First-principles data

amorphous In-Ga-Zn oxide (In:Ga:Zn = 1:4:1), O atom (of a hydroxyl; neighbours Ga at 2.03 Å (which has 5 O), In at 2.22 Å (6 O), In at 2.23 Å (5 O); H at 0.963 Å; 0.96 Å from the defect) at interstitial H (charge +1; as a hydroxyl; nearest metals Zn at 2.4 Å, Ga at 2.5 Å, Ga at 2.5 Å, In at 2.7 Å and In at 2.8 Å) by r2SCAN with a full core hole (remark: such values missed their lab check; a learned potential made the glass) => shift of the onset of the O K-edge absorption (relative to the same atom without the defect) 2.42 eV, shift of the centroid of the O K-edge absorption (relative to the same atom without the defect) 1.09 eV
amorphous Ga-Zn oxide (Ga:Zn = 1:1), O atom (neighbours Ga at 1.89 Å (which has 5 O), Ga at 1.91 Å (5 O), Zn at 2.09 Å (4 O), Zn at 2.32 Å (5 O); 3.71 Å from the defect) at an O vacancy (charge +2; the missing O was bonded to 1 Ga and 3 Zn; nearest metals Ga at 2.1 Å, Zn at 2.7 Å, Zn at 2.8 Å, Zn at 2.9 Å and Ga at 3.2 Å) by r2SCAN with a full core hole (remark: such values missed their lab check; a learned potential made the glass; includes a lasting rearrangement of the glass) => shift of the onset of the O K-edge absorption (relative to the same atom without the defect) 0.08 eV, shift of the centroid of the O K-edge absorption (relative to the same atom without the defect) -0.14 eV
amorphous-phase Ga₂O₃, O atom (neighbours Ga at 1.91 Å (which has 5 O), Ga at 1.92 Å (4 O), Ga at 1.96 Å (4 O); 2.16 Å from the defect) at an O vacancy (charge +2; the missing O was bonded to 3 Ga; nearest metals Ga at 1.9 Å, Ga at 2.4 Å, Ga at 2.7 Å, Ga at 3.0 Å and Ga at 3.2 Å) by r2SCAN with a full core hole (remark: such values missed their lab check; a learned potential made the glass) => shift of the onset of the O K-edge absorption (relative to the same atom without the defect) 0.33 eV, shift of the centroid of the O K-edge absorption (relative to the same atom without the defect) 0.03 eV
indium zinc oxide (amorphous, 1 In per 1 Zn), O atom (of a hydroxyl; neighbours In at 2.08 Å (which has 5 O), In at 2.32 Å (6 O), In at 2.39 Å (6 O); H at 1.013 Å; 1.01 Å from the defect) at interstitial H (charge +1; as a hydroxyl; nearest metals Zn at 2.5 Å, In at 2.6 Å, In at 2.6 Å, In at 2.7 Å and In at 3.1 Å) by LAK with a full core hole on r2SCAN geometries (remark: such values missed their lab check; a learned potential made the glass; includes a lasting rearrangement of the glass) => shift of the onset of the O K-edge absorption (relative to the same atom without the defect) 2.19 eV, shift of the centroid of the O K-edge absorption (relative to the same atom without the defect) 1.36 eV